{"formula": "rock-salt lead selenide", "case": "Pb-on-Se antisite defect, in the growth that favours it most", "xc": "r²SCAN+rVV10 with HSE06 band edges", "remark": "further charges may be stable", "E_form at the VBM (q = -2) [eV]": 2.69}
{"formula": "RbBaScSi3O9", "sg": "P21/c", "case": "Rb vacancy, in the growth that favours it most", "xc": "r²SCAN with HSE06 band edges", "remark": "further charges may be stable", "E_form at the VBM (q = 0) [eV]": 1.73, "E_form at the VBM (q = -1) [eV]": 3.28}
{"formula": "beta-strontium aluminate", "sg": "P6₃", "case": "Mg on the Al site, site 6c at 0.02 0.34 0.7, in the growth that favours it most", "xc": "r²SCAN with HSE06 band edges", "E_form at the VBM (q = +1) [eV]": 1.35, "E_form at the VBM (q = 0) [eV]": 2.04, "E_form at the VBM (q = -1) [eV]": 3.81}
{"formula": "orthorhombic copper cadmium germanium selenide", "case": "vacant Ge site, in the growth that favours it most", "xc": "r²SCAN with HSE06 band edges", "remark": "further charges may be stable", "E_form at the VBM (q = +2) [eV]": 2.57, "E_form at the VBM (q = 0) [eV]": 3.27, "E_form at the VBM (q = -1) [eV]": 3.63, "E_form at the VBM (q = -2) [eV]": 4.10, "E_form at the VBM (q = -3) [eV]": 5.31}
{"formula": "Ti₃O₃N₂", "sg": "Cm", "case": "vacant N site, site 2a at 0.82 0 0.06, in equilibrium with the phases into which the crystal would decompose", "xc": "r²SCAN with HSE06 band edges", "remark": "further charges may be stable", "E_form at the VBM (q = +3) [eV]": -4.58, "E_form at the VBM (q = +2) [eV]": -1.73}
{"formula": "PZT 75/25", "sg": "P1", "case": "Ti-on-Zr antisite defect, site 1a at 0.14 0.69 0.37, in the growth that favours it most", "xc": "r²SCAN with HSE06 band edges", "E_form at the VBM (q = 0) [eV]": 0.02, "E_form at the VBM (q = -1) [eV]": 3.50, "E_form at the VBM (q = -2) [eV]": 7.10}
{"formula": "MgS", "sg": "R3m", "case": "Sc on Mg's site, site 3a at 0 0 0.22, in the growth that favours it most", "xc": "r²SCAN with HSE06 band edges", "remark": "further charges may be stable", "E_form at the VBM (q = +1) [eV]": -2.19}
{"formula": "ε-indium monoselenide", "sg": "P6̄m2", "case": "vacant Se site, site 2i at 2/3 1/3 0.16, in the growth that favours it most", "xc": "r²SCAN+rVV10 with HSE06 band edges", "E_form at the VBM (q = +2) [eV]": 1.80, "E_form at the VBM (q = +1) [eV]": 1.63, "E_form at the VBM (q = 0) [eV]": 1.29, "E_form at the VBM (q = -1) [eV]": 2.31, "E_form at the VBM (q = -2) [eV]": 3.70}